1. ZnYCsTe₃ in No. 63: AMSET without the carriers' screening of phonons (r²SCAN's bands fitted to HSE06's, with spin-orbit coupling) AMSET-calculated electron mobility μe at 600 K 10 cm²/Vs, AMSET power factor at 600 K and optimal electron doping 5.6 μW/(cm K²), n-type Seebeck coefficient S (10¹⁹ cm⁻³, 600 K, AMSET) -392 μV K⁻¹, maximum figure of merit zT under electron doping at 600 K using an assumed lattice thermal conductivity 0.28, electron drift mobility along the second-best axis at T = 600 K from AMSET 4 cm²/Vs, intrinsic electron–polar-phonon scattering rate at 600 K 316.5 per ps
2. InBa₃N in No. 127: DFT (r2SCAN) magnetization M 0.0 Bohr magnetons per atom
3. Mg₂BaS₃ in No. 71: DFT (r2SCAN) largest eigenvalue of κ_lat (r2SCAN, phonon BTE, T = 300 K) 4.21 W/m·K
4. Be₂Mo₂Ta in No. 127, (211) surface plane: DFT (r2SCAN) specific surface energy 3.4 J/m2
5. TiSe₅ in No. 63: DFT (r2SCAN) (remark: only rough, in a semimetal) middle principal plasma frequency normalised by the highest 0.66
6. Zn2GaPN4 in I-4: DFT (r2SCAN) density ρ 5.63 g/cm^3, energy above the lowest-energy combination of other phases 12 meV per atom, cohesive energy 4.14 eV/atom
7. Nb₂Sr₆O₁₁ in No. 1: G0W0 with spin-orbit coupling calculated bandgap 5.7 eV
8. Ga₃Mn₂ in No. 139: r²SCAN, with independent particles extinction coefficient κ of the film at a wavelength of 193 nm 2.43, refractive index n of the film at 193 nm 1.20
9. BiInTeO6 in P312: DFT (r2SCAN) shear modulus G 55 GPa, modulus of elasticity in tension 145 GPa
10. CuLi₂O₂ in No. 71: DFT (r2SCAN) TD-DFT optical penetration depth δp at λ = 30.4 nm 21.0 nm, TD-DFT optical penetration depth δp at λ = 58.4 nm 10.0 nm, 30.4 nm reflectivity calculated with time-dependent DFT 0.55 %, 58.4 nm reflectivity calculated with time-dependent DFT 7.5 %
11. ThOTe in No. 129, gap: own, wavelength: 589, thickness: 500: r²SCAN with independent particles and HSEsol's gap, at long wavelengths independent-particle refractive index in the long-wavelength limit 3.13, IPA birefringence Δn(0) in the static limit 0.207
12. BiScO4 in I41md: hybrid DFT (HSE06) calculated bandgap 1.4 eV
13. Ga₂Si₂O₇ in No. 15: hybrid DFT (HSE06) formation energy -2.5 eV/atom
14. PrCoGe in P4/nmm: DFT (r2SCAN) shear modulus G 42 GPa, modulus of elasticity in tension 106 GPa
15. Ti4V3 in P21/m, (32-2) surface: DFT (r2SCAN) specific surface energy 2.0 J/m2
16. MoTiS₃ in No. 11: DFT (r2SCAN) phonon-limited resistivity at room temperature along the most conductive direction (r2SCAN, with any spin-orbit correction) 86.04 μΩ·cm
17. Rb2CdSiSe4 in I-42m, start: r²SCAN: G0W0@r²SCAN minimum direct G0W0 band gap (r2SCAN starting point) 4.11 eV, lowest direct bandgap relative to the fundamental bandgap (one-shot GW from r2SCAN) 0.00 eV
18. Ga₃In₂As₃S₃ in No. 25: DFT (r2SCAN) cell volume per atom 25 Å3/atom
19. Pd₂BiO₄ in No. 2: Meep, on r²SCAN contrast for dense lines and spaces on the mask 95.9 %, mask ΔBF between two pitches 6.9 nm
20. rutile PdF2 in P42/mnm: hybrid DFT (HSE06) calculated bandgap 3.2 eV
21. Na₂PbB₂O₆ in No. 148: a photodiode's simulation (drift-diffusion, with HSE06's gap and AMSET on r²SCAN's bands) photodiode 3 dB bandwidth 3.741 GHz, η × f_3dB 3.74 GHz, photodiode saturation current density 323.3 A/cm², QE at 213 nm 100 %
22. MgAg₂GeS₄ in No. 7: an optimally tuned hybrid (PBE-based) tuned SR EXX fraction 30.4 %, ⟨r²⟩ − ⟨r⟩² of the Wannier function used for tuning 2.08 Å²
23. AlInS₂ in No. 156: vdW-DF-cx cell volume per atom 26 Å3/atom
24. OsTm₃ in No. 62: DFT (PBEsol) intrinsic (phonon-limited) resistivity along the easy transport direction at room temperature 97.41 μΩ·cm, ratio of the resistivity along the least conductive direction to that along the most conductive 1.06, phonon contribution to the electrical resistivity at 77 K (Ziman formula) 21.87 μΩ·cm, relative temperature coefficient of the electron-phonon resistivity, d(ln ρ)/dT, at room temperature 0.342 % per K, electron mean free time in the Drude model at room temperature 11.1 fs, plasma frequency (PBEsol) 2.08 eV